amorphous SiO₂ slab bearing 4.1 OH per square nanometer of surface, band of the antisymmetric C-H stretch of CH2 bonded to C and N (one mode per cell) at the reacting site after the step O-H* + (O)2Hf(NEtMe)2* → (O)3Hf(NEtMe)* + HNEtMe (earlier: Hf(NEtMe)4 binds at O-H and loses NEtMe as HNEtMe, then the grafted group loses NEtMe as HNEtMe to another O-H), 1.5 nm² cell
functional: PBEsol
remark: such values missed their lab check in r2SCAN+rVV10; one small patch, and a learned potential made the glass; the product may have lower forms
harmonic frequency: 2956 cm⁻¹